compound	symmetry	system	theory	remark	change in unrelaxed cleavage energy per Ag atom with respect to the pristine crystal [eV]	peak cohesive stress in unrelaxed cleavage, approximated by the stress at r2SCAN's peak-stress opening [GPa]	estimated change in peak cohesive stress (σ_max − σ_max,pure)/σ_max,pure at the r2SCAN peak-traction opening [%]
copper	Fm-3m, no. 225	cleavage along a (100) plane doped with Ag at Cu sites, Γ_Ag = 3.92 nm⁻² (1 per 4 primitive 2D cells), cell charge q = 0, cleaved between atomic planes spaced by 1.79 Å	PBEsol on rescaled r2SCAN geometries	not checked against measurements	-0.47	23.2	-6.9